DFT results

## Re(0001) with a terrace Cl coverage of 5.7 nm⁻², etch step *ReO3 + *Cl → ReO3Cl(g) (the Re is an adatom, and takes Cl from the terrace), 1.05 nm^2 surface supercell
transition-state theory on r²SCAN+rVV10 results
remark: not checked against measurements; a higher saddle may lie on the way; the products lie above the transition state
log10 of the rate constant for crossing the barrier (in s⁻¹) at 25 °C: -13.7
log10 of the rate constant for crossing the barrier (in s⁻¹) at 250 °C: -2.6
log10 of the rate constant for crossing the barrier (in s⁻¹) at 600 °C: 3.3

## Ge(110), with one H on each top Ge atom, etch step (*Ge)(*GeH)2GeF + HF(g) + HF(g) → (*GeH)2GeF2 + *GeH + HF(g) (HF breaking the Ge-Ge back bond, with a second HF as the proton's relay), 1.36 nm² cell
transition-state theory on r²SCAN+rVV10 results
remark: this method missed its lab check on barriers; the relay never takes the proton
log10(k/s⁻¹) for barrier crossing from the adsorbed state at 25 °C: -17.1
log10(k/s⁻¹) for barrier crossing from the adsorbed state at 250 °C: -4.5
log10(k/s⁻¹) for barrier crossing from the adsorbed state at 600 °C: 2.2

## a-Si₃N₄ (NH₂ areal density = 4.3 nm⁻², NH areal density = 4.3 nm⁻²), etch step (*N)SiF3 + HF(g) + NH3(g) → *NH + NH3(g) + SiF4(g) (HF breaking the last Si-N back bond, with NH3 as the proton's relay; once the site has reacted with 2 HF), Si site with initial Si-F bond lengths of 1.58, 1.58 and 1.58 Å and Si-N of 1.67 Å, cleavage of the 1.67 Å bond, 1.16 nm² surface cell
transition-state theory on HSE06-D3(BJ)//r²SCAN+rVV10 results
remark: r2SCAN+rVV10 missed its lab check on barriers; its edge-sharing tetrahedra may be unusually reactive; one patch of a glass that a learned potential made; one site of one small amorphous model; the products lie above the transition state; the surface is metastable, as it has a lower form
log10 of the rate constant in per second for surmounting the barrier from an intermediate at 25 °C: 2.5
log10 of the rate constant in per second for surmounting the barrier from an intermediate at 250 °C: 7.0
log10 of the rate constant in per second for surmounting the barrier from an intermediate at 600 °C: 9.4

## α-cristobalite SiO₂ cut along the (101) plane and hydroxylated to 4.9 Q³ Si–OH groups per nm², etch step (*O)SiF3 + HF(g) + NH3(g) → *OH + NH3(g) + SiF4(g) (HF breaking the last Si-O back bond, with NH3 as the proton's relay), supercell cross-section 1.63 nm²
transition-state theory on r²SCAN+rVV10 results
remark: this method missed its lab check on barriers; a barrierless path may exist; a higher saddle may lie on the way; a lower path may exist; a proton is already shared or passed in the adsorbed state; the products lie above the transition state; the saddle covers only a later part of the step
log10(k/s⁻¹) for barrier crossing from the adsorbed state at 25 °C: 2.8
log10(k/s⁻¹) for barrier crossing from the adsorbed state at 250 °C: 7.5
log10(k/s⁻¹) for barrier crossing from the adsorbed state at 600 °C: 10.1

## Si0.5Ge0.5(100)-(2×1), with one Cl on each dimer atom, etch step (*Ge)(*Si)GeCl2 + Cl(g) → (*Ge)GeCl3 + *Si• (Cl• breaking the Ge-Si back bond, from the Ge side; once the site has reacted with 1 Cl2), at a site where one Ge atom starts bonded to Cl at 2.18, Cl at 2.27, Si at 2.44, Ge at 2.53 Å, 1.22 nm² cell
transition-state theory on HSE06-D3(BJ)//r²SCAN+rVV10 results
remark: this method missed its lab check on barriers; includes the strain of a crowded layer; one random arrangement of the alloy; semilocal DFT tends to lower or remove radicals' barriers; the path was followed in a higher electronic state; the saddle may be that of another motion
log10(k/s⁻¹) from the adsorbed state at 25 °C: 6.9
log10(k/s⁻¹) from the adsorbed state at 250 °C: 9.2
log10(k/s⁻¹) from the adsorbed state at 600 °C: 10.4

## hydroxylated m-HfO₂(-111) with 2.3 terminal and 2.3 bridging OH groups per nm², reaction O-H* + MoCl5 → O-MoCl4* + HCl (first ligand exchange), periodic surface cell, 1.31 nm²
transition-state theory on rev-vdW-DF2//r²SCAN+rVV10 results
remark: r2SCAN+rVV10 missed its lab check on barriers; a higher saddle may lie on the way; a lower path may exist; other bonds change too
log10(k/s⁻¹) from the adsorbed state at 100 °C: -1.1
log10(k/s⁻¹) from the adsorbed state at 200 °C: 2.0
log10(k/s⁻¹) from the adsorbed state at 300 °C: 4.0
log10(k/s⁻¹) from the adsorbed state at 400 °C: 5.5

## clean Ta(110), reaction Me* + H* → CH4 (ligand's removal by adsorbed hydrogen; following CH4 → Me* + H*), periodic surface cell, 1.23 nm²
transition-state theory on r²SCAN+rVV10 results
remark: not checked against measurements
log10 of the rate constant in s⁻¹ at 100 °C: -14.4
log10 of the rate constant in s⁻¹ at 200 °C: -8.3
log10 of the rate constant in s⁻¹ at 300 °C: -4.4
log10 of the rate constant in s⁻¹ at 400 °C: -1.6

## adatom-reconstructed clean Si(111)-2×2, reaction GeH3C4H9(g) → GeH2C4H9* + H* (dissociative adsorption; GeH2C4H9 goes to the Si adatom and H to the Si rest atom) at an adatom and the nearest rest atom (bare Si and bare Si), periodic surface cell, 1.54 nm²
transition-state theory on r²SCAN+rVV10 results
remark: this method missed its lab check on barriers; a barrierless path may exist; a lower path may exist
log10(k/s⁻¹) from the adsorbed state at 400 °C: 7.2
log10(k/s⁻¹) from the adsorbed state at 600 °C: 8.4
log10(k/s⁻¹) from the adsorbed state at 800 °C: 9.2
log10(k/s⁻¹) from the adsorbed state at 1000 °C: 9.8

## hydroxylated anatase TiO2(001), with 4.7 terminal OH per nm², reaction O-H* + O-TiF3* → (O)2TiF2* + HF (later ligand exchange; following O-H* + TiF4 → O-TiF3* + HF; the grafted Ti is bonded to one O and one OH of the surface), 1.28 nm² cell
transition-state theory on rev-vdW-DF2//r²SCAN+rVV10 results
remark: r2SCAN+rVV10 missed its lab check on barriers; the products lie above the transition state
log10 of the rate constant in s⁻¹ at 100 °C: 5.9
log10 of the rate constant in s⁻¹ at 200 °C: 7.4
log10 of the rate constant in s⁻¹ at 300 °C: 8.4
log10 of the rate constant in s⁻¹ at 400 °C: 9.1

## monoclinic ZrO₂(-111) surface, hydroxylated to 2.3 terminal OH nm⁻² and 2.3 bridging OH nm⁻², with 2.3 H₂O nm⁻², reaction O-H* + ZrCp(NMe2)3 → O-Zr(C5H5)(NMe2)2* + HNMe2 (first ligand exchange), periodic surface cell, 1.33 nm²
transition-state theory on r²SCAN+rVV10 results
remark: this method missed its lab check on barriers; a lower path may exist
log10(k/s⁻¹) from the adsorbed state at 100 °C: 10.5
log10(k/s⁻¹) from the adsorbed state at 200 °C: 11.1
log10(k/s⁻¹) from the adsorbed state at 300 °C: 11.6
log10(k/s⁻¹) from the adsorbed state at 400 °C: 11.8

## GaAs (001) (beta2(2x4) reconstruction, otherwise clean), reaction PH2* + H* → PH* + H2(g) (elimination from an adsorbed fragment; the group's H leaves with the other site's H) at a threefold atom at the trench's edge and the dimer atom that it bears (Ga-PH2 and As-H), periodic surface cell, 2.55 nm²
transition-state theory on rev-vdW-DF2//r²SCAN+rVV10 results
remark: not checked against measurements
log10 of the rate constant in s⁻¹ at 400 °C: -0.7
log10 of the rate constant in s⁻¹ at 550 °C: 1.7
log10 of the rate constant in s⁻¹ at 700 °C: 3.5

## amorphous Ta₂O₅ with an areal OH density of 4.7 groups/nm², reaction O-H* + O-Ta(NtBu)(NEt2)2* → (O)2Ta(NtBu)(NEt2)* + HNEt2 (later ligand exchange; following O-H* + Ta(NtBu)(NEt2)3 → O-Ta(NtBu)(NEt2)2* + HNEt2; the grafted Ta is bonded to one O of the surface), periodic surface cell, 1.27 nm²
transition-state theory on RPBE//r²SCAN+rVV10 results
remark: r2SCAN+rVV10 missed its lab check on barriers; may be largely strain; one patch of a glass that a learned potential made; other bonds change too; the starting surface has a lower form
log10 of the rate constant in s⁻¹ at 100 °C: 6.7
log10 of the rate constant in s⁻¹ at 200 °C: 7.9
log10 of the rate constant in s⁻¹ at 300 °C: 8.7
log10 of the rate constant in s⁻¹ at 400 °C: 9.3

## β-ZrF4(100) with one added ZrF4 unit, ligand transfer F* + AlCl(CH3)2 → Cl* + AlF(CH3)2, which hands Cl to the added Zr atom (originally bonded to 6 F), 1.54 nm² cell
transition-state theory on ωB97M-V//r²SCAN+rVV10 results
remark: r2SCAN+rVV10 missed its lab check on barriers; a higher saddle may lie on the way; a lower path may exist; the products lie above the transition state; the saddle may be that of another motion
log10(k/s⁻¹) from the adsorbed state at 150 °C: 7.8
log10(k/s⁻¹) from the adsorbed state at 250 °C: 8.8
log10(k/s⁻¹) from the adsorbed state at 350 °C: 9.5

## hydroxylated bixbyite In₂O₃(111) (3.4 bridging OH nm⁻²), reaction O-H* + InBr3 → O-InBr2* + HBr (first ligand exchange), periodic surface cell, 1.78 nm²
transition-state theory on rev-vdW-DF2//r²SCAN+rVV10 results
remark: r2SCAN+rVV10 missed its lab check on barriers; the products lie above the transition state; the saddle may be that of another motion
log10(k/s⁻¹) from the adsorbed state at 100 °C: -7.6
log10(k/s⁻¹) from the adsorbed state at 200 °C: -3.0
log10(k/s⁻¹) from the adsorbed state at 300 °C: 0.0
log10(k/s⁻¹) from the adsorbed state at 400 °C: 2.2

## hydroxylated beta-Ga₂O₃ (010) surface with 5.8 terminal and 5.8 bridging OH groups per square nanometre, reaction O-H* + AlMe3 → O-AlMe2* + CH4 (first ligand exchange), periodic surface cell, 1.37 nm²
transition-state theory on RPBE//r²SCAN+rVV10 results
remark: r2SCAN+rVV10 missed its lab check on barriers
log10(k/s⁻¹) from the adsorbed state at 100 °C: 7.3
log10(k/s⁻¹) from the adsorbed state at 200 °C: 8.6
log10(k/s⁻¹) from the adsorbed state at 300 °C: 9.4
log10(k/s⁻¹) from the adsorbed state at 400 °C: 9.9

## hydroxylated α-Al₂O₃(0001), with 15.3 bridging OH per nm², reaction O-H* + AlMe2Cl → O-AlMe2* + HCl (first ligand exchange), slab area 1.37 nm² per cell
transition-state theory on r²SCAN+rVV10 results
remark: this method missed its lab check on barriers; a lower path may exist; the products lie above the transition state; the saddle may be that of another motion
log10(k/s⁻¹) from the adsorbed state at 100 °C: -3.0
log10(k/s⁻¹) from the adsorbed state at 200 °C: 0.5
log10(k/s⁻¹) from the adsorbed state at 300 °C: 2.9
log10(k/s⁻¹) from the adsorbed state at 400 °C: 4.5

## otherwise H-covered diamond(111), reaction SiH3* → SiH2* + H* (decomposition of an adsorbed fragment; the group's H moves to a surface C atom that is two bonds from its site) at two neighbouring top atoms (C-SiH3 and bare C), 0.88 nm² cell
transition-state theory on rev-vdW-DF2//r²SCAN+rVV10 results
remark: r2SCAN+rVV10 missed its lab check on barriers
log₁₀(k/s⁻¹) for barrier crossing at 700 °C: 11.1
log₁₀(k/s⁻¹) for barrier crossing at 900 °C: 11.4
log₁₀(k/s⁻¹) for barrier crossing at 1100 °C: 11.6